Crystal; Space group; Method; Mean distance from the Al site to its 3 nearest neighbours [Å]
La2AlSbTe6; Cm; r2SCAN+D3(BJ); 2.719